The initial uptake of tricarbonyl(trimethylenemethane)ruthenium after the inhibitor 2,2,6,6-tetramethyl-3,5-heptanedione (enol) (100 Pa; a full layer wherever it stays) on bare Ru(0001) vs. a-SiO₂ (4.1 OH/nm²) (p_precursor = 10 Pa) was studied in transition-state theory on r2SCAN+rVV10 (no better than guessing on published processes) (remark: this method missed its lab check on sticking probabilities; first steps on ideal surfaces, not a film's selectivity; one patch of a glass that a learned potential made; the limits are for a further step that takes 1 s or no time; the reference surface relaxed to a lower form; the slab has a lower form; this approach missed its lab check on selectivity; uptake on Ru(0001) is rough; uptake on SiO2 is rough), where its lower bound on log10 of the ratio of uptake rates, Ru(0001) to SiO₂, at 250 °C equals -0.4, its lower bound on log10 of the ratio of uptake rates, Ru(0001) to SiO₂, at 350 °C equals -0.2, its upper estimate of log10 of the uptake rate on Ru(0001) relative to SiO₂ at 250 °C equals 1.8 and its upper estimate of log10 of the uptake rate on Ru(0001) relative to SiO₂ at 350 °C equals 1.6. Within HSE06 (relaxed in HSE06), F interstitial in 2:2:1 (In:Ga:Zn) amorphous In-Ga-Zn oxide (fluoride site at q = -1, F–In bond lengths 2.13 and 2.16 Å, Fermi level at the CBM, referenced to ½F₂) (remark: a learned potential made the glass; not checked against measurements; one site in one model) is found to have a formation energy in charge state -1 of -2.99 eV. Within rev-vdW-DF2, the transition state for diffusion of O into the Al-terminated θ-CuAl2(001) surface (the most weakly bound atom of an adsorbed layer of 5.5 O atoms/nm² (4 per cell), with the others left on the surface, between its most stable site on the surface and that up to 2.15 Å deep) is found to have a max. host atom displacement (combined effect of all O in the cell) of 0.81 Å and an O-induced host strain energy (supercell total for all O atoms) of 1.10 eV. Within PBE0-D3(BJ), gaseous WCl3(NH2)3 is found to have a W-L bond length (L bound through Cl) of 2.350 Å, a W-L bond length (L bound through N) of 1.935 Å, an intrinsic atomic orbital charge on the central W of 1.57 e and a net Bader charge on the W center of 2.75 e. Within optB88-vdW//rev-vdW-DF2, the reaction Ti(NH2)Cl3* → Ti(NH2)Cl2* + Cl* on N/Ti-terminated TiN(100) (remark: this method puts whole depositions too far uphill) is found to have a reaction energy with each species adsorbed separately of 1.03 eV. Within detailed balance with unit sticking on optB88-vdW//rev-vdW-DF2, CH₃CH₂CH₂CH₃ on Si-terminated Mo₃Si(110) (remark: the same calculation in rev-vdW-DF2 missed its lab check on binding energies) is found to have a log10 k_des (s⁻¹) at 200 °C of 10.9, a log10 k_des (s⁻¹) at 300 °C of 11.7 and a log10 k_des (s⁻¹) at 400 °C of 12.2. The Cl_{Si} defect in tetragonal dizirconium silicide in I4/mcm was studied in r²SCAN (remark: not checked against measurements), where its ΔEf relative to the most stable Cl site (Zr-rich limit set by E_f = 0 for a native defect) equals 0.00 eV, its ΔEf relative to the most stable Cl site (Si-rich limit set by E_f = 0 for a native defect) equals 0.61 eV and its formation energy above that of the most favorable Cl site, for chemical potentials at the middle of their allowed range equals 0.00 eV. Within LAK + Landauer transport, the Rh/TaN/Rh trilayer of fcc Rh(111) and Ta-terminated rock-salt TaN(111), 3 atomic planes thick (films in order from the bottom, supercell of 4/3/4 surface cells, strained ≤ 0.1% to match, close-packed rows of each film at 30° then 30° to those of the film below, lower and upper leads as twin variants) (remark: the same calculation in r2SCAN missed its lab check on sharp joins of pure metals; an idealized interface) is found to have a specific resistance (resistance × area) of 1.04 fΩ m², a mean probability of electron backscattering at the interface of 69.8 % and a conductance per area from the Landauer formula of 0.6723 ×10¹⁵ S/m². Within HSE06 on r2SCAN+rVV10 geometries, wurtzite Al₀.₈₃Sc₀.₁₇N with 8.33% Lu on the cation sublattice (unstressed, disorder represented by a single Al₃₆Sc₈Lu₄N₄₈ quasirandom cell) (remark: this method missed its lab check) is found to have a computed energy gap (counting any defect levels) of 4.88 eV. the gas-phase dissociation NiPr2⁺ (rearranged) → CH3CHNCH(CH3)2⁺ + CH3 (parent molecule: diisopropylaminyl radical) was studied in ωB97M-V//ωB97X-D3(BJ) (remark: not checked against measurements), where its E_diss at 0 K equals 4.16 eV. Within harmonic transition-state theory on optB88-vdW//rev-vdW-DF2, the reaction CF2O* → CFO* + F* on Ir(211) (remark: the same calculation in rev-vdW-DF2 missed its lab check on barriers) is found to have a log10(k1/s⁻¹), forward step, T = 200 °C of 9.6, a log10(k1/s⁻¹), forward step, T = 300 °C of 10.2, a log10(k1/s⁻¹), forward step, T = 400 °C of 10.6, a log10 of the reverse rate constant in s⁻¹ at 300 °C, per site at unit coverages of -0.1 and a log10 γ at 300 °C, γ = reaction probability per gas-surface collision of 0.0. An O atom (bonded to 4 In; 3.21 Å from the defect) at interstitial H (charge -1; as H on metal; nearest metals Ga at 1.5 Å, In at 2.3 Å, In at 2.9 Å, In at 3.1 Å and In at 3.3 Å) in amorphous 2:1:1 indium-gallium-zinc oxide was studied in LAK on r2SCAN geometries (remark: such values missed their lab check; a learned potential made the glass; usually not the lowest form at this charge; includes a lasting rearrangement of the glass), where its nuclear quadrupole coupling constant C_Q of ¹⁷O equals 2.65 MHz.